Calculated properties

Compound	Space group	Case	Method	Remark	Result
AgAl	Pm-3m	-	PBEsol	-	energy of formation 0.00 eV per atom
MgCd4S3Te2	R3m	+3% uniaxial strain along [0001]	MACE-MPA-0+D3(BJ) (machine-learned potential)	-	energy relative to the unstrained cell 4.469 meV/atom; uniaxial stress, positive in tension 1.714 GPa
Cs4RuO4	C2/m	-	r2SCAN	-	largest spin moment on one atom 1.331 μB
CdPb4SeTe4	Imm2	-	r2SCAN+rVV10	-	energy of formation -0.50 eV per atom
Mo2Rh3Co3	Amm2	-	PBEsol	-	density of states within about 0.2 eV of the Fermi level 0.744 states/eV per atom; spin polarisation near the Fermi level -3.08 %; largest spin moment on one atom 0.614 μB
GeAs4STe6	P-3m1	-	HSE06	-	calculated band gap 0.49 eV
Cd2Hg2Zn4SeS7	Pm	-	M06-SX	-	calculated band gap 1.85 eV
Rb2InGaAs2O	Cm	at 4 GPa	r2SCAN-L	doubtful	hole mass (harmonic mean over directions) 0.454 m_e